Simulation summary

CuAgBr2 (copper silver bromide) (P-4m2, tetragonal) by PET-MAD-S 1.6+D3(BJ) (machine-learned potential) (remark: doubtful: the cell and its end members may not have kept one structure) -> ΔE_mix vs. F-43m AgBr and F-43m CuBr 3.229 meV per atom